DFT results

With r2SCAN+rVV10, we obtain for a Pbcn ZrO2 (100) slab in vacuum (6 cation layers) (indexed on a 5.0 × 5.6 × 5.2 Å cell, with 1 HF taken up on each face per 29 Å² cell) (remark: the same calculation in HSE06 missed its lab check; the Pbcn crystal isn't quite a minimum; sensitive to the arrangement of H; the k-mesh can miss a band edge) an E_vac − E_VBM(bulk) averaged over both surfaces of 8.46 eV. With r2SCAN+rVV10, we obtain for a slab model of the orthorhombic Pca21 ZrO2 (111) surface (free-standing, 6 cation layers) (polar axis c, 1×2 cell, with 2 × (OH⁻ added on the positive face and H⁺ added on the negative face), doped with 1 Si for Zr per 92 Å² cell, dopants in the middle layers) (remark: not checked against measurements; sensitive to the arrangement of H; the k-mesh can miss a band edge) an ionization energy at the positive polar face of 6.17 eV, an ionisation energy at the polarisation's negative face of 6.31 eV, an electron affinity (EA) on the face with positive polarisation charge of 2.06 eV, an EA (negative polar face) of 2.20 eV and a calculated band gap (counting any surface states) of 4.11 eV. Calculations on a slab model of the tetragonal HfO2 (101) surface (P42/nmc, free-standing, 8 cation layers) (indexed on a 3.6 × 3.6 × 5.2 Å cell, with 4 H2O taken up on each face per 45 Å² cell) with one-shot HSE06 on r2SCAN+rVV10 orbitals and geometries (remark: not checked against measurements; it may have no barrier to the lower form; sensitive to the arrangement of H; only metastable; the k-mesh can miss a band edge) yield a VBM depth below the mean vacuum level of the two faces of 6.44 eV, a mean electron affinity of the two faces of 0.97 eV and a calculated band gap (counting any surface states) of 5.47 eV. Calculations on a slab model of the tetragonal ZrO2 (101) surface (P42/nmc, free-standing, 6 cation layers) (indexed on a 3.6 × 3.6 × 5.2 Å cell, with 2 H2O taken up on each face, doped with 1 Ge for Zr per 45 Å² cell, dopants in the second cation layer) with r2SCAN+rVV10 (remark: not checked against measurements; sensitive to the arrangement of H; the k-mesh can miss a band edge) yield an IE (dopant-side face) of 7.07 eV, an energy from the valence band maximum to the vacuum level at the far face of 6.82 eV, a depth of the conduction band minimum below the vacuum level of the face near the dopants of 2.49 eV, a far-side electron affinity of 2.25 eV and a calculated band gap (counting any surface states) of 4.57 eV.